DFT results

LDA predicts that Ge₂Po₂TeS (Pm, no. 6) (1/1 superlattice) has a D(E) averaged from about 0.4 eV below to about 0.4 eV above EF of 0.324 states/eV per atom.

MS-B86bl predicts that TaMoCu3Ni3 (P-6m2) (1 + 1 superlattice) has a D(E) averaged from about 0.4 eV below to about 0.4 eV above EF of 1.021 states/eV per atom.

HSE06 gives AgAuIn₄ intermetallic (P-3m1, no. 164) (2/2 superlattice) (remark: doubtful: differences from other cells or methods may come from unequal k-meshes, smearings or other settings) a D(E) averaged from about 0.4 eV below to about 0.4 eV above EF of 0.319 states/eV per atom.

HSE06 gives BaSr₃In₄As₂P₂ (I4mm, no. 107) (1/1 superlattice) a D(E) averaged from about 0.4 eV below to about 0.4 eV above EF of 0.197 states/eV per atom.

LDA predicts that beta-dichromium nitride has a D(E) averaged from about 0.4 eV below to about 0.4 eV above EF of 1.018 states/eV per atom.

r2SCAN gives the molybdenum tungsten germanide Mo₃W₃Ge₂ (R32, no. 155) (1/1 superlattice) a D(E) averaged from about 0.4 eV below to about 0.4 eV above EF of 0.457 states/eV per atom.

r2SCAN predicts that ε-Cu3Sn (Pmmn) has a D(E) averaged from about 0.4 eV below to about 0.4 eV above EF of 0.256 states/eV per atom.

WC gives TiCu₂Al intermetallic (P4/mmm, no. 123) a D(E) averaged from about 0.4 eV below to about 0.4 eV above EF of 0.610 states/eV per atom, a degree of spin polarisation around EF of 3.78 % and a maximum atom-resolved spin moment of 0.539 Bohr magnetons.

LDA gives FeB-type zirconium monosilicide a D(E) averaged from about 0.4 eV below to about 0.4 eV above EF of 0.325 states/eV per atom.

MGGAC gives Ga₂Al₂N₃P (R3m, no. 160) a D(E) averaged from about 0.4 eV below to about 0.4 eV above EF of 0.063 states/eV per atom.

LDA predicts that Ba2SnPbO6 (P4/mmm) (1 + 1 superlattice) has a D(E) averaged from about 0.4 eV below to about 0.4 eV above EF of 0.348 states/eV per atom.

TM gives the hafnium tantalum silicide HfTaSi (Ima2, no. 46) a D(E) averaged from about 0.4 eV below to about 0.4 eV above EF of 0.514 states/eV per atom.

r²SCAN+SOC predicts that the neodymium rhenium germanide NdReGe (P4/nmm, no. 129) (remark: doubtful) has a D(E) averaged from about 0.4 eV below to about 0.4 eV above EF of 1.315 states/eV per atom.

r²SCAN+D3(BJ)-ATM gives WPd₂Au intermetallic (R-3m, no. 166) a D(E) averaged from about 0.4 eV below to about 0.4 eV above EF of 0.700 states/eV per atom.

vdW-DF predicts that TaNbFe₄Pt₂ intermetallic (P4/mmm, no. 123) (1/1 superlattice) has a D(E) averaged from about 0.4 eV below to about 0.4 eV above EF of 0.810 states/eV per atom, a degree of spin polarisation around EF of -56.71 % and a maximum atom-resolved spin moment of 1.675 Bohr magnetons.

PBEsol gives the barium calcium silver germanide BaCaAg₄Ge₄ (P4/nmm, no. 129) (2/2 superlattice) (remark: doubtful: the k-mesh, or the interpolation on it, may be too coarse) a D(E) averaged from about 0.4 eV below to about 0.4 eV above EF of 0.332 states/eV per atom.